First-principles data

PBEsol predicts that In2PSb (space group P-4m2) (remark: without LO-TO splitting) has a highest Γ-point phonon frequency of 277 cm-1.
r2SCAN gives KAlF4 (space group I-4m2) (on the lattice of KGaF4) (remark: doubtful) a harmonic mean of the directional hole effective masses of 3.947 m0.
PBE gives VMn2Si2P10 (space group C2/c, monoclinic) a net spin moment of 0.1 μB/atom.
r2SCAN predicts that La4N3F3 (space group P2/m) has a volume of 18 Å^3/atom.